Crystal	Symmetry	Theory	Result
Zn8Cu2Ir	Immm	r2SCAN meta-GGA	Fermi-level density of states g(EF) in the presence of SOC 0.25 per eV per atom; cohesive energy Ec including the spin-orbit interaction 2.50 eV/atom
Al3Pd2Y2	C2/m	r2SCAN meta-GGA	volume per atom 19.4 Å³ per atom
FeCoS4	P2_1/c	r2SCAN meta-GGA	Co atomic magnetic moment μ(Co) 1.10 μB; Fe atomic magnetic moment μ(Fe) -0.09 μB
Bi2AuSr2	C2/m	r²SCAN+rVV10	Re(ε) at 633 nm 9.3; imaginary part of the dielectric function at 633 nm 16